harmonic transition-state theory on r²SCAN+rVV10//rev-vdW-DF2 run on conversion of adsorbed CH2CH and adsorbed oxygen into adsorbed CH2C and adsorbed OH on Mo(321) (remark: the same calculation in rev-vdW-DF2 missed its lab check on barriers) finished: base-10 logarithm of the per-site forward rate constant in s⁻¹ at 200 °C and unit coverages = 1.3, base-10 logarithm of the per-site forward rate constant in s⁻¹ at 300 °C and unit coverages = 3.4, base-10 logarithm of the per-site forward rate constant in s⁻¹ at 400 °C and unit coverages = 4.9, log10 of the backward rate constant in site⁻¹ s⁻¹ at 300 °C and unit coverages = 5.3
harmonic transition-state theory on r²SCAN+rVV10//rev-vdW-DF2 run on the reaction CCHCHC(C)CHC* → CCHCHCCHC* + C* on Ru(0001) (remark: the same calculation in rev-vdW-DF2 missed its lab check on barriers) finished: lg(k_fwd/s⁻¹) at 200 °C = 2.4, lg(k_fwd/s⁻¹) at 300 °C = 4.3, lg(k_fwd/s⁻¹) at 400 °C = 5.7, log10 of the backward rate constant in site⁻¹ s⁻¹ at 300 °C and unit coverages = 1.3